{"formula": "Cd2Zn3S5", "sg": "Cm", "xc": "hybrid DFT (HSE06)", "a [Å]": 13.17, "cell length b [Å]": 3.947, "c [Å]": 9.716, "density ρ [g/cm³]": 4.388, "average nearest-neighbor distance ⟨d_NN⟩ [Å]": 2.386, "conventional unit cell angle β [°]": 119.4}
{"formula": "Ti4InN", "sg": "P21/m", "case": "Cd replacing In, substitution level 1/4", "xc": "DFT (r2SCAN)", "a [Å]": 4.386, "cell length b [Å]": 5.846, "c [Å]": 7.415, "⟨d_NN⟩ (dopant site, 13-fold coordination) [Å]": 3.006, "relative variation of the volume per atom [%]": -0.247}